First-principles data

compound; symmetry; system; functional; remark; result
hexagonal Ag3 Ga2 Sr1; P6/mmm; -; PET-OMAD-S (machine-learned potential); -; "shear modulus (Hill average) 27.11 GPa; Young's modulus (Hill average) 71.62 GPa; elastic constant C11 94.34 GPa; elastic constant C12 43.65 GPa; elastic constant C13 52.36 GPa; elastic constant C33 122.7 GPa"
tetragonal Mo1 Si1 Y1; P4/nmm; -; DFT (r2SCAN); -; energy of formation -0.58 eV/atom
cubic F4 Si1; I-43m; -; HSE06+D3; -; lowest optical phonon at the zone centre (negative if imaginary) 108.1 cm⁻¹
TlNbOBr4; C2; -; r2SCAN+rVV10; -; calculated smallest direct gap 1.575 eV
trigonal Cd3 Mg1 S2 Te2; P3m1; -; DFT-PBEsol; -; "elastic constant C44 11.70 GPa; Poisson's ratio (Hill average) 0.366; longitudinal speed of sound in a polycrystal 3.659 km/s; transverse speed of sound in a polycrystal 1.682 km/s; elastic Debye temperature 184.0 K"
hexagonal Al2 Y1; P6_3/mmc; -; hybrid DFT (HSE06); -; volume 20.3 Å³/atom
cubic Cd1 Ni1 Pb1 Pt1; F-43m; -; hybrid DFT (HSE06); -; calculated band gap 0.00 eV
zinc-blende GeC; F-43m; -; hybrid DFT (HSE06); -; calculated band gap 2.41 eV
orthorhombic Ge1 Hf2 O8 Ti1; Cmm2; -; hybrid DFT (HSE06); -; calculated band gap 3.79 eV
rhombohedral Ni4 W1; R-3m; -; DFT-PBEsol; -; lowest optical phonon at the zone centre (negative if imaginary) 75.19 cm⁻¹
antiperovskite Ca3SnO; Pm-3m; +1.5% (110) biaxial strain; optPBE-vdW; -; "energy relative to the unstrained cell 3.798 meV/atom; mean in-plane stress, positive in tension 1.886 GPa"
W2SO5; P4mm; +1.5% biaxial strain in the (110) plane; DFT (r2SCAN); -; volume 18.6 Å³/atom
orthorhombic As6 B1 Ga3 In2; Pmm2; -; PET-MAD-S 1.6 (machine-learned potential); -; elastic Debye temperature 314.1 K
trigonal Au2 Ba1 Ga2 Mg1; P-3m1; -; MACE-MPA-0 (machine-learned potential); -; energy of formation -0.59 eV/atom
orthorhombic Ca4 S1 Se3; Pmmm; -; PET-MAD-S 1.6+D3(BJ) (machine-learned potential); -; energy of formation -2.41 eV/atom
Cu3Al; I4/mmm; -; DFT (r2SCAN); -; "density 7.488 g/cm³; mean distance to the nearest neighbour 2.554 Å; lattice constant a 3.612 Å; lattice constant c 7.399 Å; shortest distance from Cu to another atom 2.554 Å"
A15 V3Au; Pm-3n; -; SG4; -; density of states within about 0.4 eV of the Fermi level 1.399 states/eV per atom
tetragonal Ge1 O4 Sn1; I4_1md; -; r2SCAN+rVV10; -; calculated band gap 1.97 eV
monoclinic Cd3 Mg1 S1 Se1 Te2; Pm; -; optB88-vdW; doubtful: it includes the strain energy of another functional's geometry; energy of mixing from MgCd3S3Se and MgCd3Te3Se in the Pm structure 0.007 meV/atom
RuRhNiAl3; P4mm; -; r2SCAN+rVV10; -; energy of formation -0.87 eV/atom
trigonal Al1 F6 Rb2; P-3m1; -; hybrid DFT (HSE06); -; energy of formation -2.81 eV/atom
tetragonal P1 Pt5 Zn1; P4/mmm; -; HSEsol; -; density of states within about 0.2 eV of the Fermi level 0.317 states/eV per atom
GaSb2O4Br; P4/mmm; -; DFT (LDA); -; hole mass (harmonic mean over directions) 0.634 m_e
Ba4ZnIn; P4/mmm; -; PET-MAD-S 1.6 (machine-learned potential); without LO-TO splitting; top optical phonon 96 cm-1